Calculated properties

| formula | case | functional | remark | result |
|---|---|---|---|---|
| neutral N atom interacting with a neutral Al atom in vacuum | head-on impact, CM-frame energies, lowest electronic state obtained | scalar-relativistic r²SCAN | not checked against measurements | distance of closest approach (at 1000 eV) 0.2973 Å; distance of closest approach (at 3000 eV) 0.1675 Å |
| amorphous In-Ga-Zn oxide (In:Ga:Zn = 4:2:3) | Zn atom (with a share of the trapped electrons; neighbours O at 1.95, 1.98 and 2.13 Å; nearest metal In at 2.72 Å; 1.77 Å from the defect) at an O vacancy (charge 0; the missing O was bonded to 3 In and 1 Zn; nearest metals Zn at 1.8 Å, In at 2.1 Å, In at 2.6 Å, In at 2.7 Å and Ga at 3.1 Å) | LAK on r²SCAN geometries | such values missed their lab check; a learned potential made the glass | quadrupole coupling C_Q of ⁶⁷Zn 18.4 MHz; field-gradient asymmetry η 0.69 |
| one iodine atom incorporated on the tungsten sublattice of tetragonal WSi2 at 3.1 Å below the silicon-terminated (112) face | - | BEEF-vdW on rescaled rev-vdW-DF2 geometries | the same calculation in rev-vdW-DF2 missed its lab check on pure metals; metastable, as a structure with a displaced host atom lies over 1 eV lower; reference state: metastable, as a structure with a displaced host atom lies lower | segregation energy (from the like site 5.1 Å deep, negative if this site is favored) -1.21 eV |
| the Σ21 (4-21)[11-2] symmetric tilt grain boundary in fcc Ag | - | r2SCAN | not checked against measurements | work of separation 1.70 J/m² |